gaseous MoH(CO)4, name: tetracarbonylhydridomolybdenum by ωB97M-V//ωB97X-D3(BJ) -> Mo 4d share of the extra electron's orbital in the relaxed anion 42 %, O 2p share of the extra electron's orbital in the relaxed anion 21 %, C 2p share of the extra electron's orbital in the relaxed anion 20 %, H 1s share of the extra electron's orbital in the relaxed anion 9 %, Mo 5s share of the extra electron's orbital in the relaxed anion 5 %, root-mean-square radius of the extra electron's orbital in the relaxed anion 2.0 Å
gaseous MoMeF4, name: tetrafluoro(methyl)molybdenum by ωB97M-V//ωB97X-D3(BJ) -> Mo 4d share of the extra electron's orbital in the relaxed anion 75 %, F 2p share of the extra electron's orbital in the relaxed anion 18 %, share of the extra electron's orbital in the relaxed anion that lies outside the free atoms' occupied shells 4 %, root-mean-square radius of the extra electron's orbital in the relaxed anion 1.3 Å
gaseous MoCpCl(CO)3, name: tricarbonylchloro(cyclopentadienyl)molybdenum by ωB97M-V//ωB97X-D3(BJ) -> Mo 4d share of the extra electron's orbital in the relaxed anion 36 %, C 2p share of the extra electron's orbital in the relaxed anion 32 %, Cl 3p share of the extra electron's orbital in the relaxed anion 14 %, O 2p share of the extra electron's orbital in the relaxed anion 11 %, root-mean-square radius of the extra electron's orbital in the relaxed anion 2.3 Å
gaseous MoI4, name: molybdenum tetraiodide by ωB97M-V//ωB97X-D3(BJ) -> Mo 4d share of the extra electron's orbital in the relaxed anion 57 %, I 5p share of the extra electron's orbital in the relaxed anion 39 %, root-mean-square radius of the extra electron's orbital in the relaxed anion 2.1 Å
gaseous MoHF3, name: trifluorohydridomolybdenum by ωB97M-V//ωB97X-D3(BJ) -> Mo 4d share of the extra electron's orbital in the relaxed anion 71 %, F 2p share of the extra electron's orbital in the relaxed anion 16 %, H 1s share of the extra electron's orbital in the relaxed anion 5 %, Mo 5s share of the extra electron's orbital in the relaxed anion 4 %, root-mean-square radius of the extra electron's orbital in the relaxed anion 1.4 Å
gaseous MoF5Cl, name: chloropentafluoromolybdenum by ωB97M-V//ωB97X-D3(BJ) -> Mo 4d share of the extra electron's orbital in the relaxed anion 61 %, F 2p share of the extra electron's orbital in the relaxed anion 23 %, Cl 3p share of the extra electron's orbital in the relaxed anion 10 %, share of the extra electron's orbital in the relaxed anion that lies outside the free atoms' occupied shells 6 %, root-mean-square radius of the extra electron's orbital in the relaxed anion 1.4 Å
gaseous Mo(CF3)F5, name: pentafluoro(trifluoromethyl)molybdenum by ωB97M-V//ωB97X-D3(BJ) -> Mo 4d share of the extra electron's orbital in the relaxed anion 67 %, F 2p share of the extra electron's orbital in the relaxed anion 28 %, share of the extra electron's orbital in the relaxed anion that lies outside the free atoms' occupied shells 6 %, root-mean-square radius of the extra electron's orbital in the relaxed anion 1.3 Å
gaseous Mo(O)HCl, name: chlorohydridooxomolybdenum by ωB97M-V//ωB97X-D3(BJ) -> Mo 4d share of the extra electron's orbital in the relaxed anion 71 %, Mo 5s share of the extra electron's orbital in the relaxed anion 24 %, root-mean-square radius of the extra electron's orbital in the relaxed anion 1.6 Å